DFT results

ZrNiSi in Pnma, orthorhombic (r2SCAN-relaxed structure, b < a < c) was studied in LAK + Boltzmann transport with a constant mean free path (remark: the same calculation in r2SCAN missed its lab check), where its apparent carrier concentration from the magnitude of the mean Hall coefficient at 295 K equals 0.396 ×10²² cm⁻³ and its Hall mobility per nm of mean free path at 295 K equals 1.59 cm²/(V s).
HfNiP in Pnma (r2SCAN structure, axes b < a < c) was studied in r²SCAN + Boltzmann transport with a constant mean free path (remark: this method missed its lab check; the bands' parts of the mean Hall coefficient nearly cancel, so unequal scattering could change even its sign), where its apparent carrier concentration from the magnitude of the mean Hall coefficient at 295 K equals 3.50 ×10²² cm⁻³ and its Hall mobility per nm of mean free path at 295 K equals 0.864 cm²/(V s).
Ba3Hg10In in Immm, orthorhombic (r²SCAN geometry, a < b < c setting) was studied in LAK + Boltzmann transport with a constant mean free path (remark: the same calculation in r2SCAN missed its lab check), where its apparent carrier concentration from the magnitude of the mean Hall coefficient at 295 K equals 2.85 ×10²² cm⁻³ and its Hall mobility per nm of mean free path at 295 K equals 0.756 cm²/(V s).
Within r²SCAN + Boltzmann transport with a constant mean free path, In5Bi3 in I4/mcm, tetragonal (relaxed using the r2SCAN functional) (remark: this method missed its lab check; without dispersion, so weakly bound layers or chains may lie too far apart; may not be converged; the bands' parts of the mean Hall coefficient nearly cancel, so unequal scattering could change even its sign) is found to have an apparent carrier concentration from the magnitude of the mean Hall coefficient at 295 K of 2.77 ×10²² cm⁻³ and a Hall mobility per nm of mean free path at 295 K of 1.19 cm²/(V s).
IrSn2 in Fm-3m (r2SCAN structure) was studied in r²SCAN+SOC + Boltzmann transport with a constant mean free path (remark: the same calculation in r2SCAN missed its lab check), where its apparent carrier concentration from the magnitude of the mean Hall coefficient at 295 K equals 2.42 ×10²² cm⁻³ and its Hall mobility per nm of mean free path at 295 K equals 2.01 cm²/(V s).
Within HSE06 + Boltzmann transport with a constant mean free path, Mg4Rh7P6 in Im-3m, cubic (relaxed using the r2SCAN functional) (remark: the same calculation in r2SCAN missed its lab check) is found to have an apparent carrier concentration from the magnitude of the mean Hall coefficient at 295 K of 0.543 ×10²² cm⁻³ and a Hall mobility per nm of mean free path at 295 K of 3.67 cm²/(V s).
Within PBEsol + Boltzmann transport with a constant mean free path, Na2Ca2Ta3O10 in I4/mmm, tetragonal (relaxed using the r2SCAN functional) (remark: the same calculation in r2SCAN missed its lab check; the mean Hall coefficient's sign depends on the scattering that is assumed; may not be converged; so anisotropic that a polycrystal's value can lie far from the mean; numerically unsure, as it hardly conducts in one direction) is found to have an apparent carrier concentration from the magnitude of the mean Hall coefficient at 295 K of 0.214 ×10²² cm⁻³.
Within HSE06 + Boltzmann transport with a constant mean free path, Mg2Ir5GeB2 in P4/mbm, tetragonal (relaxed using the r2SCAN functional) (remark: the same calculation in r2SCAN missed its lab check; so anisotropic that a polycrystal's value can lie far from the mean) is found to have an apparent carrier concentration from the magnitude of the mean Hall coefficient at 295 K of 2.09 ×10²² cm⁻³ and a Hall mobility per nm of mean free path at 295 K of 1.10 cm²/(V s).